Crystal	System	Theory	Remark	Result
reaction IrCp(CO)2* → Ir(cyclo[CCHCHCHCH])(CO)2* + H* on Ir(211) precovered with 5.5 H per nm²	1.82 nm² cell	r2SCAN+rVV10//rev-vdW-DF2	the same calculation in rev-vdW-DF2 missed its lab check on clean surfaces' barriers; an adsorbate's ring lies on the surface, and has nearly left its metal	activation energy (E_a) relative to the adsorbed reactant state 0.72 eV
transfer of one hydrogen atom from SiH₃N(CH₃)₂* to the surface, leaving SiH₂N(CH₃)₂*, on NiSi(111) (Ni/Si-terminated, 3.5 preadsorbed N(CH₃)₂/nm²)	1.16 nm² cell	optB88-vdW//rev-vdW-DF2	the same calculation in rev-vdW-DF2 missed its lab check on clean surfaces' barriers; an adsorbed state may be short-lived; the barrier may be far too high, as the path may not begin at the reactant's lowest pose; getting through the layer probably has a higher barrier	activation energy (E_a) relative to the adsorbed reactant state 0.75 eV
N₂O* dissociation to NO* + N* on O/Rh(111) with 9.9 O atoms/nm²	1.01 nm² cell	r2SCAN+rVV10//rev-vdW-DF2	the same calculation in rev-vdW-DF2 missed its lab check on clean surfaces' barriers; the barrier may be far too high, as the path may not begin at the reactant's lowest pose; the layer rearranges into a higher form than its reference, and a lower one may exist; the search may have missed a lower arrangement of the layer; the saddle is mainly another motion than the bond's breaking; the slab's lower magnetic state isn't used	activation energy (E_a) relative to the adsorbed reactant state 1.54 eV; transition-state energy referenced to the vapor-phase reactant 1.24 eV
surface reaction CO₂* → CO* + O* over η2-CuAl(001) (Al/Cu termination, b < c < a setting)	-	RPBE//rev-vdW-DF2	-	activation energy (E_a) relative to the adsorbed reactant state 0.67 eV; transition-state energy referenced to the vapor-phase reactant -0.09 eV
dissociation of adsorbed MoOF₄ into adsorbed MoF₄ and O on CH₃-precovered Mo(110) (7.1 CH₃ per nm²)	1.12 nm² cell	r2SCAN+rVV10//rev-vdW-DF2	the same calculation in rev-vdW-DF2 missed its lab check on clean surfaces' barriers; the layer rearranges into a higher form than its reference, and a lower one may exist	activation energy (E_a) relative to the adsorbed reactant state 0.40 eV; transition-state destabilisation relative to the clean surface, both energies referenced to the gas (positive = less stable) 1.97 eV
HCHO(ads) → HCO(ads) + H(ads) on Ru(0001) at a PhEt precoverage of 1.3 nm⁻²	1.59 nm² cell, PhEt: ethylbenzene	r2SCAN+rVV10//rev-vdW-DF2	the same calculation in rev-vdW-DF2 missed its lab check on clean surfaces' barriers	activation energy (E_a) relative to the adsorbed reactant state 0.23 eV
reaction AlH3(N(CH3)3)* → AlH3* + N(CH3)3* on Al/Ni-terminated NiAl(110) precovered with 3.0 (EtCp) per nm²	1.64 nm² cell	RPBE//rev-vdW-DF2	the layer rearranges into a higher form than its reference, and a lower one may exist; only an estimate, as no saddle converged	activation energy (E_a) relative to the adsorbed reactant state 0.94 eV
the reaction AlH3(N(CH3)3)* → AlH2(N(CH3)3)* + H* on Al-terminated Al3Ti(110) precovered with 7.1 Br per nm²	1.4 nm² cell	r2SCAN+rVV10//rev-vdW-DF2	the same calculation in rev-vdW-DF2 missed its lab check on clean surfaces' barriers; the surface itself rearranges; an adsorbed state may be short-lived; the layer has a lower arrangement that the search missed; the layer rearranges into a higher form than its reference, and a lower one may exist; the search may have missed a lower arrangement of the layer; may include a further rebuilding of the surface	activation energy (E_a) relative to the adsorbed reactant state 0.35 eV
reaction Hf(NH2)CpCl* → HfCp(NH)Cl* + H* on Hf/N-terminated HfN(100)	-	optB88-vdW//rev-vdW-DF2	the same calculation in rev-vdW-DF2 missed its lab check; the barrier may be too low, as DFT didn't follow the whole path	activation energy (E_a) relative to the adsorbed reactant state 0.97 eV
Si₃H₈(ads) → SiH₃SiH₂SiH₂(ads) + H(ads) on Si-terminated Mo₃Si(110), N(CH₃)₂-precovered at 3.7 nm⁻²	1.35 nm² cell	optB88-vdW//rev-vdW-DF2	the same calculation in rev-vdW-DF2 missed its lab check on clean surfaces' barriers; the layer rearranges into a higher form than its reference, and a lower one may exist; an adsorbate has partly split; the search may have missed a lower arrangement of the layer	activation energy (E_a) relative to the adsorbed reactant state 0.32 eV
reaction cyclo[CH2CH2CHCHCH]* → CpH* + H* on Mo/Si-terminated tetragonal MoSi2(110)	-	RPBE//rev-vdW-DF2	-	activation energy (E_a) relative to the adsorbed reactant state 0.50 eV
reaction Cu(Me-amd)* → Cu* + Me-amd* on Al-terminated θ-CuAl2(001) precovered with 2.2 Me-amd per nm²	1.83 nm² cell, Me-amd: N,N'-dimethylacetamidinate	r2SCAN+rVV10//rev-vdW-DF2	the same calculation in rev-vdW-DF2 missed its lab check on clean surfaces' barriers; the surface itself rearranges; it may split as it lands; the layer has a lower arrangement that the search missed; the saddle has no imaginary mode on a rigid slab	activation energy (E_a) relative to the adsorbed reactant state 0.11 eV
elementary step SiF(CH₃)₃* + * → SiF(CH₃)₂* + CH₃* on W(110)	-	rev-vdW-DF2	this method missed its lab check; a lower path, on which other bonds change too, may exist; only an estimate, as no saddle converged	activation energy (E_a) relative to the adsorbed reactant state 1.27 eV; transition-state energy referenced to the vapor-phase reactant 0.73 eV
the reaction CHCHC* → CHC* + CH* on Ni-terminated δ-Ni2Si(100) (axes b < a < c) precovered with 15.3 Si per nm²	1.05 nm² cell	r2SCAN+rVV10//rev-vdW-DF2	the same calculation in rev-vdW-DF2 missed its lab check on clean surfaces' barriers; the surface itself rearranges	activation energy (E_a) relative to the adsorbed reactant state 2.25 eV; reverse activation energy relative to the separately adsorbed products 2.36 eV; transition-state destabilisation relative to the clean surface, both energies referenced to the gas (positive = less stable) 0.34 eV
the reaction Pt(CH3)2(CO)2* → Pt(CH3)2(CO)* + CO* on Si-terminated PtSi(011) (axes b < a < c) precovered with 15.8 Si per nm²	1.58 nm² cell	RPBE//rev-vdW-DF2	the surface itself rearranges; the search may have missed a lower arrangement of the layer	activation energy (E_a) relative to the adsorbed reactant state 0.59 eV; transition-state energy referenced to the vapor-phase reactant 0.61 eV; transition-state destabilisation relative to the clean surface, both energies referenced to the gas (positive = less stable) 0.19 eV
the reaction SiF3CH3* → CH3* + SiF3* on Si-terminated HfSi(210) (axes b < c < a)	-	r2SCAN+rVV10//rev-vdW-DF2	the same calculation in rev-vdW-DF2 missed its lab check	activation energy (E_a) relative to the adsorbed reactant state 1.03 eV; transition-state energy referenced to the vapor-phase reactant 0.35 eV
reaction TiCp2* → Ti(cyclo[CCHCHCHCH])(Cp)* + H* on Si-terminated TiSi(210) (axes b < c < a)	-	rev-vdW-DF2	this method missed its lab check; the surface itself rearranges	activation energy (E_a) relative to the adsorbed reactant state 0.65 eV
reaction MoH(Cp)* → MoH* + (Cp)* on Si-terminated Mo5Si3(110)	-	optB88-vdW//rev-vdW-DF2	the same calculation in rev-vdW-DF2 missed its lab check; the saddle has no imaginary mode on a rigid slab	activation energy (E_a) relative to the adsorbed reactant state 2.68 eV
reaction acac* → CH3C(CH)O* + CH3CO* on Co/Si-terminated CoSi2(110)	acac: acetylacetonate	optB88-vdW//rev-vdW-DF2	the same calculation in rev-vdW-DF2 missed its lab check	activation energy (E_a) relative to the adsorbed reactant state 0.61 eV
the reaction Si(CH3)3(N(C(CH3)(NCH3))(CH3))* → Me-amd* + Si(CH3)3* on Co(0001)	Me-amd: N,N'-dimethylacetamidinate	RPBE//rev-vdW-DF2	the reactant is unbound in this method, so this means little	activation energy (E_a) relative to the adsorbed reactant state 1.21 eV